First-principles data

1. amorphous In-Ga oxide (In:Ga = 1:2), O atom (bonded to 1 In and 2 Ga at 1.82 to 2.11 Å), defect-free, quenched sample 4: LAK on r²SCAN geometries (remark: such values missed their lab check; a learned potential made the glass) ¹⁷O quadrupolar coupling constant C_Q 5.27 MHz